DFT results

Within r2SCAN+U, tetragonal Sr$_2$TiNbO$_6$ [No. 123] is found to have a L* value of 25, an a* of -6, a colour coordinate b* of -20 and a colour coordinate C* (CIELAB) of 21.